Simulation summary

crystal & case & theory & binding energy of occupied level 1 (counted from the highest, with levels of like energy grouped) [eV] & binding energy of occupied level 2 (counted from the highest, with levels of like energy grouped) [eV] & binding energy of occupied level 3 (counted from the highest, with levels of like energy grouped) [eV] & binding energy of occupied level 4 (counted from the highest, with levels of like energy grouped) [eV] \\
\hline
gaseous As4 & name: tetraarsenic & G0W0@ωB97X-D3(BJ)//ωB97X-D3(BJ) & 8.8 & 9.8 & 11.1 & 16.8 \\